Calculated properties

crystal & method & interfacial energy γ [J m⁻²] \\
\hline
Ga/GaP(110) Schottky contact & r²SCAN & 0.822 \\